DFT results

Task: estimate the HSE06 hybrid DFT result for Zn₄SeS₃F₄ in No. 1 (remark: doubtful: it includes the strain energy of another functional's geometry).
Answer: energy of mixing ΔE_mix (reference states: ZnSeF and ZnSF, both in space group C2) 2.765 meV/atom

Q: What does HSE06 hybrid DFT give for Zn4Se3SF4 in P1 (remark: doubtful: it includes the strain energy of another functional's geometry)?
A: The energy of mixing ΔE_mix (reference states: ZnSeF and ZnSF, both in space group C2) is 2.624 meV/atom.